DFT results

Within PBEsol, CaB2H8 (P42/m, tetragonal) is found to have a calculated widest band gap in the vicinity of the Fermi level of 4.900 eV and a calculated E_gap (HOMO-LUMO) of 4.900 eV.